First-principles data

[r²SCAN+rVV10] lone iridium atom on a free-standing one-layer 1H-MoS2 membrane with one missing S atom in the top face, adsorption site on approach from below: electrons lost by Ir according to Bader charge analysis = 0.21 e, Hirshfeld magnetic moment of Ir = 0.62 μB, net spin moment = 1 μB, r_min(Ir–S) = 2.20 Å, r_min(Ir–Mo) = 2.66 Å